Simulation summary

r2SCAN predicts that the (010) surface of MoZn5 (Cmmm) has an E_surf of 1.37 J m-2.
r2SCAN+rVV10 gives the (001) facet of Zr8C2O (#12) an E_surf of 1.92 J m-2.
r2SCAN predicts that the (012) surface of CuInSeS (I212121) has an E_surf of 0.50 J m-2.
r2SCAN gives the (001) facet of Nb4AlC2 (#63) an E_surf of 2.37 J m-2.
r2SCAN gives the (20-21) facet of FeCo6Ge (#187) an E_surf of 1.91 J m-2.
r2SCAN gives the (11-23) facet of Cd2Ga2O5 (#160) an E_surf of 0.60 J m-2.
r2SCAN gives the (001) facet of Sc6MgRu5 (#71) an E_surf of 1.81 J m-2.
r2SCAN predicts that the (121) facet of ordered In0.5Ga0.5O (#46) has an E_surf of 0.57 J m-2.
r2SCAN+rVV10 gives the (11-23) facet of ZnInSbSe (#160) an E_surf of 0.45 J m-2.
r2SCAN gives the (110) facet of BaPdGe3 (#107) an E_surf of 0.74 J m-2.
r2SCAN gives the (101) facet of CaNi4Ga8 (#139) (non-spin-polarized) an E_surf of 1.20 J m-2.
r2SCAN predicts that the (211) facet of HfTiRe (#74) has an E_surf of 2.65 J m-2.
r2SCAN gives the (111) surface of Ca2AlNbO6 (P21/c) an E_surf of 1.51 J m-2.
r2SCAN+rVV10 gives the (11-20) surface of Nb3TeBr3Cl4 (P3m1) an E_surf of 0.73 J m-2.
PBEsol predicts that the (116) surface of YPd2Si2 (I4/mmm) has an E_surf of 1.62 J m-2.
r2SCAN gives the (112) facet of CsNaTiO3 (#63) an E_surf of 0.55 J m-2.
r2SCAN+rVV10 predicts that the (110) facet of chalcopyrite ZnSnP2 (#122) has an E_surf of 0.96 J m-2.
r2SCAN+rVV10 predicts that the (001) facet of Ag2GaTe3 (#9) has an E_surf of 0.36 J m-2.
r2SCAN gives the (01-15) facet of Zn2FeCr3O8 (#166) (remark: may be polar) an E_surf of 1.65 J m-2.
r2SCAN predicts that the (13-1) surface of Ta3Al2Si4 (C2) has an E_surf of 2.08 J m-2.
r2SCAN predicts that the (010) facet of Rh16NbW7O48 (#69) has an E_surf of 1.30 J m-2.
r2SCAN gives the (110) surface of MgCd3S4 (P-43m) an E_surf of 0.52 J m-2.
r2SCAN gives the (001) facet of Mn3Ga (#139) an E_surf of 1.65 J m-2.
r2SCAN predicts that the (001) surface of PbBi3O7 (C2221) (remark: perhaps lowered by a distortion) has an E_surf of 0.43 J m-2.